r²SCAN+rVV10 run on β-Si3N4(0001) functionalized with NH2 at 6.0/nm² and NH at 6.0/nm², band of the scissor of NH2 bonded to Si (5 modes per cell) at the reacting site before the step Ru(dmbd)(CO)3 → Ru(dmbd)(CO)2* + CO (dmbd = 2,3-dimethylbutadiene), cell area 1.5 nm² (remark: such values missed their lab check in r2SCAN+rVV10) finished: harmonic wavenumber of the band's lowest mode = 1522 cm-1, harmonic wavenumber of the band's highest mode = 1535 cm-1, harmonic wavenumber (as seen by a field normal to the surface) = 1535 cm-1, harmonic wavenumber (as seen by a field parallel to the surface) = 1524 cm-1
r²SCAN+rVV10 run on amorphous InGaZnO4 with 6.9 OH/nm², band of the rock of CH3 bonded to Al (the lower in wavenumber of 2 such; 2 modes per cell) at the reacting site before the step O-H* + O-AlMe2* → (O)2AlMe* + CH4 (earlier: AlMe3 monomer binds at O-H and loses Me as CH4), cell area 1.2 nm² (remark: such values missed their lab check in r2SCAN+rVV10; one small patch, and a learned potential made the glass; noisy force constants) finished: harmonic wavenumber of the band's lowest mode = 579 cm-1, harmonic wavenumber of the band's highest mode = 608 cm-1, harmonic wavenumber (as seen by a field normal to the surface) = 607 cm-1, harmonic wavenumber (as seen by a field parallel to the surface) = 598 cm-1
r²SCAN+rVV10 run on hydroxylated (001)-oriented monoclinic ZrO2 surface with 7.5 × 10¹⁴ bridging OH/cm², band of the bend of OH bonded to two Zr (the 3rd highest in wavenumber of 3 such; 2 modes per cell) at the reacting site before the step O-H* + HfCl4 → O-HfCl3* + HCl, cell area 1.1 nm² (remark: such values missed their lab check in r2SCAN+rVV10; less sure, as it couples to atoms that were held) finished: harmonic wavenumber of the band's lowest mode = 576 cm-1, harmonic wavenumber of the band's highest mode = 593 cm-1
r²SCAN+rVV10 run on TiN(111) surface with a complete O layer in place of the next N layer and H on a third of the O atoms, band of the bend of OH bonded to three Ti (the lower in wavenumber of 2 such; 5 modes per cell), cell area 0.9 nm² (remark: such values missed their lab check in r2SCAN+rVV10; an idealized termination) finished: harmonic wavenumber of the band's lowest mode = 620 cm-1, harmonic wavenumber of the band's highest mode = 627 cm-1
r²SCAN+rVV10 run on amorphous SiO2 with 4.1 OH/nm², band of the Si-O stretch of OH bonded to Si (the higher in wavenumber of 2 such; 2 modes per cell) at the reacting site after the step O-H* + SiMe3(NC4H8) → O-SiMe2(NC4H8)* + CH4, cell area 1.5 nm² (remark: such values missed their lab check in r2SCAN+rVV10; one small patch, and a learned potential made the glass; the product may have lower forms) finished: harmonic wavenumber of the band's lowest mode = 979 cm-1, harmonic wavenumber of the band's highest mode = 1004 cm-1
r²SCAN+rVV10 run on Si(110) slab with H atoms on the remaining surface sites, band of the bend of SiH bonded to Ge and two Si (2 modes per cell) at the reacting site before the step Br* + H* → HBr(g) (at two bonded surface atoms (Ge-Br and Ge-H)), cell area 1.3 nm² finished: harmonic wavenumber of the band's lowest mode = 622 cm-1, harmonic wavenumber of the band's highest mode = 631 cm-1
r²SCAN+rVV10 run on hydroxylated α-Al2O3(0001) with a bridging OH density of 15.3 nm⁻², band of the antisymmetric Al-C stretch of CH3 bonded to Al (mixed with the rock of CH3 bonded to Al; the higher in wavenumber of 2 such; 2 modes per cell) at the reacting site after the step O-SiMe3* + Al2Me6 → O-Al2Me5* + SiMe4 (earlier: SiMe3(NMe2) binds at O-H and loses NMe2 as HNMe2), cell area 1.4 nm² (remark: such values missed their lab check in r2SCAN+rVV10; the product may have lower forms) finished: harmonic wavenumber of the band's lowest mode = 632 cm-1, harmonic wavenumber of the band's highest mode = 650 cm-1
r²SCAN+rVV10 run on clean Mo(110) surface, band of the antisymmetric C-H stretch of CH3 bonded to C (4 modes per cell) at the reacting site after the step AlMe2(OiPr) → AlMe(OiPr)* + Me*, cell area 1.1 nm² (remark: such values missed their lab check in r2SCAN+rVV10; the product may have lower forms) finished: harmonic wavenumber of the band's lowest mode = 3074 cm-1, harmonic wavenumber of the band's highest mode = 3109 cm-1
r²SCAN+rVV10 run on Si0.5Ge0.5(100) with OH at each dimer's Si site and H at its Ge site, arranged on alternate sides of the dimer row, band of the rock of CH3 bonded to Si (the highest in wavenumber of 3 such; 3 modes per cell) at the reacting site after the step O-H* + SiMe3(NMe2) → O-SiMe3* + HNMe2, cell area 1.2 nm² (remark: one random arrangement of the alloy; the product may have lower forms) finished: harmonic wavenumber of the band's lowest mode = 856 cm-1, harmonic wavenumber of the band's highest mode = 877 cm-1, harmonic wavenumber (as seen by a field normal to the surface) = 876 cm-1, harmonic wavenumber (as seen by a field parallel to the surface) = 866 cm-1
r²SCAN+rVV10 run on bare Rh(111), band of the up-and-down vibration of H bonded to three Rh (4 modes per cell) at the reacting site after the step SiH3* → SiH2* + H* (earlier: SiH4 dissociates at its bond to H), 1.0 nm² cell (remark: such values missed their lab check in r2SCAN+rVV10; two H had left the Si atom beforehand, which the equation doesn't show; the product may have lower forms) finished: harmonic wavenumber of the band's lowest mode = 1135 cm-1, harmonic wavenumber of the band's highest mode = 1179 cm-1
r²SCAN+rVV10 run on clean Cu(111) surface, band of the umbrella of CH3 bonded to N (mixed with the antisymmetric deformation of CH3 bonded to Si; 2 modes per cell) at the reacting site after the step SiMe3(NMe2) → SiMe3* + NMe2*, cell area 0.9 nm² (remark: such values missed their lab check in r2SCAN+rVV10; the product may have lower forms) finished: harmonic wavenumber of the band's lowest mode = 1419 cm-1, harmonic wavenumber of the band's highest mode = 1447 cm-1
r²SCAN+rVV10 run on Ru(0001) + 1/4 ML O (hcp hollows, 2×2), band of the bend of CH bonded to two C and Ru (mixed with the C-C stretch of CH bonded to two C and Ru; the 5th highest in wavenumber of 7 such; 2 modes per cell) at the reacting site after the step RuCp2 → Ru(C5H5)* + C5H5*, cell area 1.0 nm² (remark: such values missed their lab check in r2SCAN+rVV10; the product may have lower forms) finished: harmonic wavenumber of the band's lowest mode = 946 cm-1, harmonic wavenumber of the band's highest mode = 972 cm-1